Calculated properties

ωB97M-V/SMD//B3LYP-D4 with no outer waters predicts that [Au(C$_{2}$HO$_{4}$)(H$_{2}$O)] (solvent: water) (linear, singlet, ligand bound by 1 carboxyl O, protonated at carboxyl O; ligand, in any protonation state: oxalate) has an Au IAO atomic charge of 0.56 e, a total IAO charge on the oxalate ligand of -0.75 e, a net charge on the water ligand from IAO population analysis of 0.19 e and a net atomic charge of the most positive H from IAO population analysis of 0.454 e.